DFT results

| crystal | system | method | remark | result |
|---|---|---|---|---|
| monoclinic HfO₂ | niobium-fluorine pair (Nb(Hf)–F(O)), charge -1, spin 1/2, on the O site with 3 Hf at a mean 2.08 Å, about C1 symmetry, nucleus: Hf with 7 O at 2.04 to 2.29 Å, 3.31 Å from the atom with the most spin | HSE06 | this charge is never the stable one | net spin on the atom (in its Voronoi cell) -0.004 electrons; net d spin on the atom (in its PAW sphere) -0.004 electrons |
| InP | substitutional arsenic on the indium site, charge +1, spin 1/2, about Td symmetry, nucleus: In with 4 P at 2.56 Å, 4.97 Å from the atom with the most spin, mean of 12 alike | DD-PBE0 on HSE06 geometries | - | net spin on the atom (in its Voronoi cell) 0.000 electrons |